Computed values

Formula; Symmetry; System; Method; ΔE_hydrolysis (to HF) [eV per H₂O]
KZn(CO3)F; P-6c2, hexagonal; anion: F; r2SCAN+rVV10; 0.36
MnF2 (manganese difluoride); Pbcn, orthorhombic; anion: F; r2SCAN+U; 0.50